DFT results

* bare (0001) surface of α-Al2O3, surface Al atom (bonded to 3 O, and to Cl of the adsorbate; 0.3 Å above the adsorbate-free surface's top heavy atom; one of 3 alike) beside reacted SnCl4 (split into Cl3Sn (on Al and O) and Cl (on Al)), surface coverage 0.73 nm⁻²: PBEsol ΔSCF on r²SCAN+rVV10 geometries (remark: its lab check passed, but had no case like this; its calibration, in a metal, may not carry over; other products may be lower) BE(Al 2p3/2) relative to E_vac of the surface prior to adsorption (single-line experimental calibration) 79.29 eV